r²SCAN predicts that monoclinic ordered In0.5Ga1.5O3 [Cm] has a percent change of axes for 1 percent of volume (a) of 0.43, a percent change of axes for 1 percent of volume (b) of 0.28 and a percent change of axes for 1 percent of volume (c) of 0.50.
r2SCAN+rVV10 predicts that mitrofanovite Pt3Te4 [R-3m] has a percent change of axes for 1 percent of volume (a) of 0.11 and a percent change of axes for 1 percent of volume (c) of 0.78.
r²SCAN predicts that K3(B12H12)I [R-3m] has a percent change of axes for 1 percent of volume (a) of 0.31 and a percent change of axes for 1 percent of volume (c) of 0.39.
r²SCAN gives tetragonal palladium(II) selenide (PdSe) [P42/m] a percent change of axes for 1 percent of volume (a) of 0.36 and a percent change of axes for 1 percent of volume (c) of 0.28.
r²SCAN gives wolframite-type gallium tantalate a percent change of axes for 1 percent of volume (a) of 0.30, a percent change of axes for 1 percent of volume (b) of 0.39 and a percent change of axes for 1 percent of volume (c) of 0.31.
r²SCAN gives tetragonal DyPt3B [P4mm] a percent change of axes for 1 percent of volume (a) of 0.32 and a percent change of axes for 1 percent of volume (c) of 0.37.
r2SCAN+U predicts that hexagonal Zn2Mo3O8 [P63mc] has a percent change of axes for 1 percent of volume (a) of 0.25 and a percent change of axes for 1 percent of volume (c) of 0.50.
r²SCAN gives tetragonal Ni3Pt [I4/mmm] a percent change of axes for 1 percent of volume (a) of 0.34 and a percent change of axes for 1 percent of volume (c) of 0.31.
r²SCAN predicts that rhombohedral AgCoS2 [R-3m] has a percent change of axes for 1 percent of volume (a) of 0.41 and a percent change of axes for 1 percent of volume (c) of 0.19.
r²SCAN predicts that CaY2S4 [Pnma] has a percent change of axes for 1 percent of volume (a) of 0.32, a percent change of axes for 1 percent of volume (b) of 0.30 and a percent change of axes for 1 percent of volume (c) of 0.38.
r²SCAN gives β-tin a percent change of axes for 1 percent of volume (a) of 0.34 and a percent change of axes for 1 percent of volume (c) of 0.33.
r²SCAN predicts that Fe2AlB2 [Cmmm] has a percent change of axes for 1 percent of volume (a) of 0.30, a percent change of axes for 1 percent of volume (b) of 0.35 and a percent change of axes for 1 percent of volume (c) of 0.35.
r2SCAN+U gives tetragonal Cr2TeO6 [P42/mnm] a percent change of axes for 1 percent of volume (a) of 0.38 and a percent change of axes for 1 percent of volume (c) of 0.23.
r2SCAN+rVV10 gives lucabindiite (KAs4O6Cl) a percent change of axes for 1 percent of volume (a) of 0.12 and a percent change of axes for 1 percent of volume (c) of 0.75.
r²SCAN predicts that γ-SrRh2As2 has a percent change of axes for 1 percent of volume (a) of 0.20 and a percent change of axes for 1 percent of volume (c) of 0.60.
r²SCAN gives Ag2ZnAlF7 [Imma] a percent change of axes for 1 percent of volume (a) of 0.28, a percent change of axes for 1 percent of volume (b) of 0.27 and a percent change of axes for 1 percent of volume (c) of 0.44.
r²SCAN predicts that YbCdPb [P-62m] has a percent change of axes for 1 percent of volume (a) of 0.36 and a percent change of axes for 1 percent of volume (c) of 0.29.
r²SCAN predicts that rhombohedral Ba2Mg17 [R-3m] has a percent change of axes for 1 percent of volume (a) of 0.34 and a percent change of axes for 1 percent of volume (c) of 0.32.
r2SCAN+rVV10 gives monoclinic In4Se3S2 [C2/m] a percent change of axes for 1 percent of volume (a) of 0.43, a percent change of axes for 1 percent of volume (b) of 0.19 and a percent change of axes for 1 percent of volume (c) of 0.43.
r²SCAN predicts that trigonal BiGaWO6 [P-31c] has a percent change of axes for 1 percent of volume (a) of 0.21 and a percent change of axes for 1 percent of volume (c) of 0.59.
r²SCAN predicts that hexagonal LaPd5 [P6/mmm] has a percent change of axes for 1 percent of volume (a) of 0.35 and a percent change of axes for 1 percent of volume (c) of 0.30.
r²SCAN predicts that orthorhombic strontium cerate (SrCeO3) [Pnma] has a percent change of axes for 1 percent of volume (a) of 0.29, a percent change of axes for 1 percent of volume (b) of 0.38 and a percent change of axes for 1 percent of volume (c) of 0.32.
r2SCAN+rVV10 gives tetragonal Rb2PdI2Br4 [I4/mmm] a percent change of axes for 1 percent of volume (a) of 0.36 and a percent change of axes for 1 percent of volume (c) of 0.28.
r²SCAN predicts that α-Cu3V2O8 [P-1] has a percent change of axes for 1 percent of volume (a) of 0.11, a percent change of axes for 1 percent of volume (b) of 0.66 and a percent change of axes for 1 percent of volume (c) of 0.09.
r2SCAN+rVV10 predicts that orthorhombic BiSbO3 [Pnnm] has a percent change of axes for 1 percent of volume (a) of 0.55, a percent change of axes for 1 percent of volume (b) of 0.37 and a percent change of axes for 1 percent of volume (c) of 0.09.
r²SCAN gives CuTa2O6 [P42/mnm] a percent change of axes for 1 percent of volume (a) of 0.39 and a percent change of axes for 1 percent of volume (c) of 0.22.
r²SCAN predicts that monoclinic Ca2HoTaO6 [P21/c] has a percent change of axes for 1 percent of volume (a) of 0.36, a percent change of axes for 1 percent of volume (b) of 0.27 and a percent change of axes for 1 percent of volume (c) of 0.35.
r²SCAN gives tetragonal chalcocite (copper(I) sulfide) a percent change of axes for 1 percent of volume (a) of 0.25 and a percent change of axes for 1 percent of volume (c) of 0.50.
r2SCAN+rVV10 predicts that tetragonal BaAu2S2 [I41/amd] has a percent change of axes for 1 percent of volume (a) of 0.44 and a percent change of axes for 1 percent of volume (c) of 0.12.
r2SCAN+rVV10 predicts that tetragonal ZnSiSb2 [I-42d] has a percent change of axes for 1 percent of volume (a) of 0.34 and a percent change of axes for 1 percent of volume (c) of 0.32.
r²SCAN gives orthorhombic SrGeOSe2 [P212121] a percent change of axes for 1 percent of volume (a) of 0.47, a percent change of axes for 1 percent of volume (b) of 0.19 and a percent change of axes for 1 percent of volume (c) of 0.34.
r²SCAN gives tetragonal Y5Ni2Bi [I4/mcm] a percent change of axes for 1 percent of volume (a) of 0.28 and a percent change of axes for 1 percent of volume (c) of 0.43.